r2SCAN meta-GGA run on Mo2RhNi in I4/mmm, (100) surface, 5.6 Å film finished: density of states within about 0.2 eV of the Fermi energy = 1.092 states/eV per atom
HSE06 hybrid DFT run on LaYZn2In2 in P-3m1 finished: density of states within about 0.2 eV of the Fermi energy = 0.437 states/eV per atom
HSE12s run on Mg8Au3Bi2 in Cmmm, (010) surface, 14.6 Å film finished: density of states within about 0.2 eV of the Fermi energy = 0.319 states/eV per atom
DFT (PBEsol) run on YNiCuZn in No. 160, (11-20) surface, t_film = 4.1 Å finished: density of states within about 0.2 eV of the Fermi energy = 0.527 states/eV per atom
DFT (PBEsol) run on LiUN2 in No. 141, (001) surface, t_film = 11.0 Å finished: density of states within about 0.2 eV of the Fermi energy = 0.999 states/eV per atom, spin polarisation of the electronic states near the Fermi level = 96.63 %, highest spin moment of any atom = 0.870 Bohr magnetons
DFT (PBEsol) run on Sr2PdAg in No. 11, (010) surface, t_film = 6.9 Å finished: density of states within about 0.2 eV of the Fermi energy = 0.654 states/eV per atom
HSE03 run on YPdAl in No. 62, (001) surface, t_film = 15.3 Å finished: density of states within about 0.2 eV of the Fermi energy = 0.523 states/eV per atom
vdW-DF2 run on ZrNiGa in P-62m, (10-10) surface, 17.7 Å film finished: density of states within about 0.2 eV of the Fermi energy = 0.653 states/eV per atom
DFT (PBEsol) run on NbSiSb in P4/nmm, (101) surface, 6.6 Å film finished: density of states within about 0.2 eV of the Fermi energy = 0.822 states/eV per atom
SOGGA run on Ti2CSb in No. 194 finished: density of states within about 0.2 eV of the Fermi energy = 0.686 states/eV per atom
optPBE-vdW run on Sc4AgIn2Ga in No. 166 finished: density of states within about 0.2 eV of the Fermi energy = 0.934 states/eV per atom
HSE06 hybrid DFT run on Mg6In2N in No. 225 finished: density of states within about 0.2 eV of the Fermi energy = 0.394 states/eV per atom
vdW-DF-cx run on TiAl3-type VPt3, (100) surface, t_film = 3.8 Å finished: density of states within about 0.2 eV of the Fermi energy = 1.159 states/eV per atom, spin polarisation of the electronic states near the Fermi level = 27.54 %, highest spin moment of any atom = 0.730 Bohr magnetons
r2SCAN meta-GGA run on ordered Sn0.5Ge1.5C in No. 156 finished: density of states within about 0.2 eV of the Fermi energy = 0.108 states/eV per atom
r2SCAN meta-GGA run on Pd6InBi2, (10-10)-oriented film, roughly 13 angstroms thick, using the ordered phase's crystallographic axes, outermost palladium atoms replaced by silver finished: density of states within about 0.2 eV of the Fermi energy = 0.437 states/eV per atom
r2SCAN meta-GGA run on Pd2TeSe2S in P21, (100) surface, 18.3 Å film finished: density of states within about 0.2 eV of the Fermi energy = 0.331 states/eV per atom
DFT (PBEsol) run on Pt8Ag in P-31m finished: density of states within about 0.2 eV of the Fermi energy = 1.450 states/eV per atom
r2SCAN meta-GGA run on BeCu in No. 221, (110) surface, t_film = 20.7 Å finished: density of states within about 0.2 eV of the Fermi energy = 0.247 states/eV per atom
DFT (PBEsol) run on LaPdSb2, (100)-oriented film, t ≈ 9 Å, outermost Sb atoms replaced with As finished: density of states within about 0.2 eV of the Fermi energy = 0.591 states/eV per atom
vdW-DF3-opt2 run on Ag4CuS2 in No. 166, (0001) surface, t_film = 7.1 Å finished: density of states within about 0.2 eV of the Fermi energy = 0.452 states/eV per atom
mBEEF run on L10 TaIr, (110) surface, t_film = 6.0 Å finished: density of states within about 0.2 eV of the Fermi energy = 1.152 states/eV per atom
DFT-LDA run on MnRuNiAl in No. 216, (110) surface, t_film = 8.2 Å finished: density of states within about 0.2 eV of the Fermi energy = 1.009 states/eV per atom, spin polarisation of the electronic states near the Fermi level = 33.20 %, highest spin moment of any atom = 3.459 Bohr magnetons
DFT-LDA run on Mg2Zr2Zn in No. 139 finished: density of states within about 0.2 eV of the Fermi energy = 0.709 states/eV per atom
vdW-DF2 run on Co3NiCu2 in No. 187, (11-20) surface, t_film = 7.4 Å finished: density of states within about 0.2 eV of the Fermi energy = 0.973 states/eV per atom, spin polarisation of the electronic states near the Fermi level = -64.58 %, highest spin moment of any atom = 1.886 Bohr magnetons
HLE17 run on HfCu2 in No. 191, (10-11) surface, t_film = 20.1 Å finished: density of states within about 0.2 eV of the Fermi energy = 0.626 states/eV per atom
DFT (PBEsol) run on ordered ScTe0.5S0.5 in No. 160 finished: density of states within about 0.2 eV of the Fermi energy = 0.217 states/eV per atom, mean Fermi velocity ⟨vF⟩ = 2.975 10⁵ m/s
AM05 run on LaPd5Ag2 in I4/mmm, (100) surface, 8.3 Å film (remark: doubtful) finished: density of states within about 0.2 eV of the Fermi energy = 0.289 states/eV per atom
GAM run on Pt2AuAg3 in No. 164, (0001) surface, t_film = 21.2 Å (remark: doubtful) finished: density of states within about 0.2 eV of the Fermi energy = 0.351 states/eV per atom
DFT-LDA run on MnBSi in No. 11 finished: density of states within about 0.2 eV of the Fermi energy = 0.174 states/eV per atom
DFT (PBEsol) run on Ir2Ni in I4/mmm, (001) surface, 16.2 Å film finished: density of states within about 0.2 eV of the Fermi energy = 1.435 states/eV per atom
HSE06 hybrid DFT run on Ti6In2N in No. 164, (10-10) surface, t_film = 15.3 Å finished: density of states within about 0.2 eV of the Fermi energy = 0.774 states/eV per atom
HSE03 run on Ag4Al3 in No. 71, (100) surface, t_film = 7.6 Å finished: density of states within about 0.2 eV of the Fermi energy = 0.259 states/eV per atom